[r2SCAN on r2SCAN+rVV10 geometries] clean (0001) surface of ruthenium, adsorbed product of the step RuCp2 → Ru(C5H5)* + C5H5*, adsorption density 0.99 nm⁻² (remark: the product may have lower forms): work function of the adsorbate-covered surface = 3.83 eV
[r2SCAN+rVV10] P42/nmc HfO2 containing 3.12% uncompensated V_O per O site, Hf32O62 cell, energetically most favorable orientation of this phase when held to the polar phase's (111) plane at 0% equibiaxial strain (remark: not checked against measurements): shortest cell edge in the pseudocubic setting = 5.051 angstrom, intermediate pseudocubic lattice parameter = 5.051 angstrom, largest of the three pseudocubic cell lengths = 5.169 angstrom
[transition-state theory on r2SCAN+rVV10] dehydrated surface of amorphous SiO2 bearing strained, exposed Si centers and 1.4 free OH groups per square nanometer, reaction [C4H9S]* + Hf(NMe2)4 → NMe2* + [C4H9S]Hf(NMe2)3 (Hf(NMe2)4 = tetrakis(dimethylamido)hafnium) at a full inhibitor layer of butanethiol (bound by BuSH → C4H9S* + H*; 0.7 per nm²), A = 1.45 nm², P = 10 Pa (remark: not checked against measurements; an unconfirmed saddle; one patch of a glass that a learned potential made; the slab has a lower form; with estimated vibrations): log10 of the prefactor of the reaction from the adsorbed state in s⁻¹ at 250 °C = 13.1, log10[k(250 °C)/s⁻¹] for the adsorbed precursor state reacting = -3.5
[r2SCAN+rVV10] vacancy-compensated Gd-doped Pca2₁ Hf0.5Zr0.5O2, Gd on 6.25% of cation sites and vacancies on 1.56% of O sites, -3% biaxial strain relative to the polar phase's (111) plane, lowest-energy orientation for this phase, one Hf15Zr15Gd2O63 SQS cell: CN_eff(O) = 3.4, d_mean(O), bond length = 2.119 angstrom
[DFT-r2SCAN] amorphous In-Ga-Zn oxide (In:Ga:Zn = 2:2:1), O atom (bonded to 1 In and 2 Ga; 3.58 Å from the defect) at interstitial H (charge -1; as a hydroxyl; nearest metals Zn at 2.5 Å, Ga at 2.5 Å, In at 2.7 Å, Ga at 2.8 Å and Ga at 2.8 Å) (remark: such values missed their lab check; a learned potential made the glass; metals trap two of the electrons, and in HSE06 such forms are almost never as stable as charge +1): ¹⁷O NMR quadrupolar coupling parameter C_Q = 4.74 MHz, electric-field-gradient (EFG) asymmetry η = 0.37
[HSE06 ΔSCF on r2SCAN geometries] amorphous InGaZnO4 of low density (5.53 g/cm³), nearest metal to an H on metal at an O vacancy holding two H (charge 0) (remark: not checked against measurements; a learned potential made the glass; some sites include a lasting rearrangement of the glass): average Ga 2p chemical shift at 6 gallium sites from the mean gallium binding energy in the defect-free film = -0.05 eV, ΔEB(Ga 2p) relative to the Ga average in the defect-free film (minimum of 6 Ga sites) = -0.40 eV, Ga 2p core-level binding energy shift relative to the Ga average in the defect-free film (maximum over 6 sites where the atom is Ga) = 0.48 eV, 1σ spread of the Ga 2p core-level binding-energy shift over 6 sites where that atom is Ga = 0.29 eV, average Zn 2p chemical shift at 4 zinc sites from the mean zinc binding energy in the defect-free film = 0.13 eV, ΔEB(Zn 2p) relative to the Zn average in the defect-free film (minimum of 4 Zn sites) = -0.12 eV
[PBE0-D3(BJ)] gas-phase reaction CdMe2 + HF → CdMeF + CH4: magnitude of the imaginary vibrational frequency at the first-order saddle point = 1062 cm-1, dTS(F-H), breaking bond = 1.190 angstrom, dTS(Cd-C), breaking bond = 2.334 angstrom, dTS(C-H), forming bond = 1.383 angstrom, dTS(Cd-F), forming bond = 2.272 angstrom
[PBEsol ΔSCF on r2SCAN+rVV10 geometries] amorphous HfO2 surface with OH at an areal density of 6.7 nm⁻², surface Hf atom (bonded to 7 O, and to F of the adsorbate; 3.7 Å below the adsorbate-free surface's top heavy atom) beside intact adsorbed ClF3, adsorption density 0.84 nm⁻² (remark: its lab check passed, but had no case like this; one small patch, and a learned potential made the glass; at best metastable, as a reacted form is lower; less sure for a transition metal in a compound): Hf 4f7/2 binding energy shift relative to the substrate peak = 0.53 eV
[DFT-PBEsol] a 5-atom Ta cluster on bare α-Al2O3(0001), unreacted with the surface (remark: the same calculation in r2SCAN+rVV10 missed its lab check; the flat form isn't level): energy of the heaped or upright form less the flat-lying form = -0.27 eV
[PBE0-D3(BJ)//ωB97X-D3(BJ)] gaseous SbH(NHMe)2, name: hydridobis(methylamido)antimony (remark: not checked against measurements; the ion is at best metastable): EA (adiabatic) = -0.19 eV, first VDE of the corresponding monoanion = 0.95 eV
[r2SCAN+rVV10] amorphous SiCN:H with a hydrogen content of 39 at.% (simulation cell Si36N22C28H54), reaction Si-C + HBr → Si-Br + H-C of one molecule with one Si-C bond, at one 1.87 Å bond picked for a low product, with the attacked Si bonded to 1 H, 1 N and 2 C, and the leaving C to 4 Si at angles of 104°, 108° and 129° to the bond, with the molecule beside it, before it reacts (remark: the glass is a bond-switching model): distance between the attacked Si and the leaving C = 1.86 angstrom, distance from the molecule-derived Br to the attacked Si site = 6.90 angstrom, Br–H distance (Br from the molecule, H the transferred atom) = 1.43 angstrom, C(leaving)–H(transferred) distance = 7.23 angstrom
[transition-state theory with Eckart tunneling on PW6B95-D3(BJ)//ωB97X-D3(BJ)] gas-phase silylation reaction Rh(CH2CHCH2)3 + SiH4 → Rh(CH2CHCH2)2(SiH3) + CH3CHCH2 (remark: not checked against measurements; part of the path wasn't followed, so the barrier may be higher): log10 rate constant (cm3 molecule-1 s-1, 100 °C, high-P limit) = -21.9, log10 rate constant (cm3 molecule-1 s-1, 200 °C, high-P limit) = -20.1, log10 rate constant (cm3 molecule-1 s-1, 300 °C, high-P limit) = -18.9, log10 rate constant (cm3 molecule-1 s-1, 400 °C, high-P limit) = -18.1